DFT results

Compound; Symmetry; Case; Theory; Result
MnSi2Se4; R-3m; -; r2SCAN+rVV10; E_form -0.4 eV per atom
Ba₃Cu₂O₆; No. 139; -; DFT-r2SCAN; "elongation of the equilibrium crystal shape 1; flatness of the Wulff polyhedron 1.56; Wulff area fraction of the main facet family 40 %; weighted surface energy γ̄ (Wulff shape) 0.58 J m⁻²; energy of formation of a 5 nm nanocrystal -1.810 eV per atom; sphericity of the Wulff shape 0.89"
NaZr₃Te₆; No. 164; (0001) face; rev-vdW-DF2; surface energy 0.2 J m⁻²
Sm₂Ru₅Ga₉; No. 139; (102) face; DFT-r2SCAN; work function Φ 4.3 eV